Computed values

r²SCAN predicts that BaSr3Sn2O8 (space group Amm2) (remark: doubtful: the cell and its end members may not have kept one structure) has an energy of mixing from Ba2SnO4 and Sr2SnO4 in the I4/mmm structure of 9.021 meV/atom. PBEsol+D3 predicts that Ba3SrSn2O8 (space group Amm2) (remark: doubtful: it includes the strain energy of another functional's geometry) has an energy of mixing from Ba2SnO4 and Sr2SnO4 in the I4/mmm structure of 7.394 meV/atom.